Computed values

PBE predicts that the neutral W_Mg defect in tetragonal Mg1 O6 Sr2 W1 (space group I4/m, No. 87) (40-atom cell) (remark: doubtful) has a net spin moment of the cell of 2 μB and a largest spin moment on one atom of 0.536 μB.

BLYP gives the As_S defect (site 1 of 2) in monoclinic Cd3 S1 Se2 (space group Cm, No. 8) (1 in 6) (remark: doubtful: the moment doesn't fit the electron count, so bands are partly filled on this k-mesh) a net spin moment of the cell of 0.756 μB and a largest spin moment on one atom of 0.349 μB.

HSE06 gives Cu substituting for Cd in defect chalcopyrite CdGa2Te4 (space group I-4) (1 in 5) a net spin moment of the cell of 1 μB and a largest spin moment on one atom of 0.156 μB.

PBE predicts that the neutral Ti_Ba defect in tetragonal perovskite BaTiO3 (40-atom cell) (remark: doubtful: the moment doesn't fit the electron count, so bands are partly filled on this k-mesh) has a net spin moment of the cell of 0.919 μB and a largest spin moment on one atom of 0.690 μB.

PBE+U gives the Al_Zn defect (4-fold site) in hexagonal Mn3 O8 Zn2 (space group P63mc, No. 186) (1 in 4) a net spin moment of the cell of 19 μB and a largest spin moment on one atom of 3.326 μB.

r²SCAN+D3(BJ) gives a neutral Se vacancy in HfSSe (space group P-3m1) (24-atom cell) (remark: doubtful: the moment doesn't fit the electron count, so bands are partly filled on this k-mesh) a net spin moment of the cell of 1.611 μB and a largest spin moment on one atom of 0.243 μB.

PBE gives the neutral Vac_N defect in w-BN (48-atom cell) a net spin moment of the cell of 1 μB and a largest spin moment on one atom of 0.358 μB.

HSE06 predicts that a neutral Re vacancy in ReAg2Cl6 (space group R-3) (36-atom cell) (remark: not the ground state) has a net spin moment of the cell of 5 μB and a largest spin moment on one atom of 1.963 μB.

PBE predicts that the neutral Vac_Zn defect in kesterite Cu2ZnSnS4 (32-atom cell) (remark: doubtful: the moment doesn't fit the electron count, so bands are partly filled on this k-mesh) has a net spin moment of the cell of 0.523 μB and a largest spin moment on one atom of 0.042 μB.

PBEsol gives the neutral Vac_Na defect in rock-salt NaF (space group Fm-3m, No. 225) (32-atom cell) a net spin moment of the cell of 1 μB and a largest spin moment on one atom of 0.084 μB.

WC predicts that a neutral K vacancy in K2S (space group Fm-3m) (24-atom cell) has a net spin moment of the cell of 0.999 μB and a largest spin moment on one atom of 0.182 μB.

vdW-DF-C09 gives the neutral Cu_Al defect in monoclinic Al1 Cu2 O4 Sc1 (space group P2/m, No. 10) (32-atom cell) a net spin moment of the cell of 1.924 μB and a largest spin moment on one atom of 0.648 μB.